Computed values

At the r2SCAN with spin–orbit coupling level, conduction electrons in BaSr5O6 (No. 12) shows a thermopower at 600 K for a doping level of 1e+18 cm⁻³ of -608 μV K⁻¹, a thermopower at 600 K for a doping level of 1e+19 cm⁻³ of -411 μV K⁻¹, a thermopower at 600 K for a doping level of 1e+20 cm⁻³ of -220 μV K⁻¹ and a thermopower at 600 K for a doping level of 1e+21 cm⁻³ of -69 μV K⁻¹.